HSE12 gives ZrTiMo2Mg2C2 in P3m1, No. 156 (2 + 2 superlattice) a mean density of states in a window of roughly ±0.4 eV centred on E_F of 0.462 states/eV per atom.
DFT (r2SCAN) predicts that intermetallic Al2SnBi2 in I4/mmm, No. 139 (remark: doubtful: it relaxed to a cell whose proportions differ from the given one's by over 8%) has an average volume per atom of 26.9 Å3/atom.
DFT (PBEsol) gives CsMnBr3 (cesium manganese bromide) in P63/mmc, No. 194 (remark: not the ground state) a net magnetization of 1.00 μ_B/atom.
DFT (PBEsol) predicts that Cr4Ga in I4/m has a mean density of states in a window of roughly ±0.4 eV centred on E_F of 0.696 states/eV per atom.
HSEsol gives a 2D sheet of TaSe2 (tantalum selenide) a work function of 4.77 eV.
DFT (r2SCAN) predicts that intermetallic TiTaRuCo3 in R3m, No. 160 has a mean density of states in a window of roughly ±0.4 eV centred on E_F of 1.328 states/eV per atom.
r2SCAN+SOC predicts that intermetallic TaNb2In in P2/m, No. 10 (1 + 1 superlattice) (remark: doubtful: it includes the strain energy of another functional's geometry) has a ΔE_f of 0.19 eV atom⁻¹.
MS1 predicts that a 2D sheet of SiS2 (two layers, turned 180°, S over a deeper S) has an E_vac − E_CBM of 4.70 eV.